compound  system  theory  remark  result
amorphous Si₄₀O₄₀N₁₈C₁₀H₁₄ cell representing SiOCN with 11 at.% H  reaction Si-O + H2S → Si-SH + H-O of one molecule with one Si-O bond, in the reaction product, for a 1.62 Å bond chosen as representative, where the Si under attack was bound to 3 O and 1 N and the departing O to 2 Si at 120° to the bond  r²SCAN+rVV10  the glass is a bond-switching model; the attacked bond doesn't fully break  Si–O distance for the scissile bond (attacked to departing atom) 1.83 angstrom; r(Si_attacked–S_molecule) 2.21 angstrom; d(S_molecule–H_transferred) 3.69 angstrom; O(leaving)–H(transferred) distance 0.99 angstrom
a-SiO₂ (normal density, bond-switching model)  reaction Si-O + HCl → Si-Cl + H-O of one molecule with one Si-O bond, one 1.62 Å bond taken as typical, in a 156° Si–O–Si linkage with 4 O on the attacked Si and 2 Si on the leaving-group O, reactant state with the molecule nearby  r²SCAN+rVV10  the glass is a bond-switching model  Si–O distance for the scissile bond (attacked to departing atom) 1.62 angstrom; r(Si_attacked–Cl_molecule) 3.73 angstrom; d(Cl_molecule–H_transferred) 1.29 angstrom; O(leaving)–H(transferred) distance 4.35 angstrom
silicon oxycarbide (amorphous, 9 at% C, 0 at% H, model formula Si₄₂C₁₀O₆₄)  reaction Si-O + H2S → Si-SH + H-O of one molecule with one Si-O bond, reactant complex at a single typical site: bond length 1.66 Å, Si under attack with 3 O and 1 C neighbors, departing O with 2 Si neighbors and a bond angle of 129°  r²SCAN+rVV10  the glass is a bond-switching model  Si–O distance for the scissile bond (attacked to departing atom) 1.65 angstrom; r(Si_attacked–S_molecule) 4.62 angstrom; d(S_molecule–H_transferred) 1.34 angstrom; O(leaving)–H(transferred) distance 3.84 angstrom
a-SiO₂ (1 OH per 6 Si, Si₃₆O₇₅H₆ supercell)  reaction Si-O + HBr → Si-Br + H-O of one molecule with one Si-O bond, in the product state after cleavage of one typical Si–O bond (length 1.61 Å, Si–O–Si angle 156°, Si center bound to 4 O, departing O to 2 Si)  r²SCAN+rVV10  the glass is a bond-switching model  Si–O distance for the scissile bond (attacked to departing atom) 2.72 angstrom; r(Si_attacked–Br_molecule) 2.21 angstrom; d(Br_molecule–H_transferred) 3.78 angstrom; O(leaving)–H(transferred) distance 0.97 angstrom
OSG (SiCOH) with one methyl group per three Si atoms (modeled as Si₃₀C₁₀O₅₅H₃₀)  reaction Si-O + H2S → Si-SH + H-O of one molecule with one Si-O bond, TS structure for a 1.62 Å scissile bond chosen as representative, where the attacked silicon has 4 O ligands and the leaving oxygen binds 2 Si at 137° to the bond  r²SCAN+rVV10  the glass is a bond-switching model; the attacked bond doesn't fully break  Si–O distance for the scissile bond (attacked to departing atom) 1.88 angstrom; r(Si_attacked–S_molecule) 2.49 angstrom; d(S_molecule–H_transferred) 1.78 angstrom; O(leaving)–H(transferred) distance 1.08 angstrom
amorphous-phase La₂Si₂O₇  reaction Si-O + NH3 → Si-NH2 + H-O of one molecule with one Si-O bond, final state for a typical Si–O bond (1.71 Å), Si coordinated by 4 O, leaving O coordinated by 2 Si and 1 La, angles to the bond 88° and 127°  r²SCAN+rVV10  a learned potential made the glass; other bonds change too  Si–O distance for the scissile bond (attacked to departing atom) 2.99 angstrom; r(Si_attacked–N_molecule) 1.79 angstrom; d(N_molecule–H_transferred) 3.56 angstrom; O(leaving)–H(transferred) distance 1.05 angstrom
borosilicate glass with an atomic ratio B:Si = 4:15 (modeled as Si₃₀B₈O₇₂)  reaction Si-O + HCl → Si-Cl + H-O of one molecule with one Si-O bond, one 1.61 Å bond taken as typical, in a 144° Si–O–Si linkage with 4 O on the attacked Si and 2 Si on the leaving-group O, reactant state with the molecule nearby  r²SCAN+rVV10  the glass is a bond-switching model  Si–O distance for the scissile bond (attacked to departing atom) 1.61 angstrom; r(Si_attacked–Cl_molecule) 3.97 angstrom; d(Cl_molecule–H_transferred) 1.29 angstrom; O(leaving)–H(transferred) distance 3.64 angstrom
Si₃₂C₁₆O₄₈H₃₂ supercell representing OSG (SiCOH) with one CH₂ bridge per three oxygen bridges  reaction Si-O + CH3OH → Si-OCH3 + H-O of one molecule with one Si-O bond, molecular precursor state at one scissile bond of 1.64 Å, chosen for a low-energy TS, Si to be attacked linked to 3 O and 1 C, leaving-group O linked to 2 Si at 131° to that bond  r²SCAN+rVV10  the glass is a bond-switching model  Si–O distance for the scissile bond (attacked to departing atom) 1.64 angstrom; r(Si_attacked–O_molecule) 5.31 angstrom; d(O_molecule–H_transferred) 0.97 angstrom; O(leaving)–H(transferred) distance 5.43 angstrom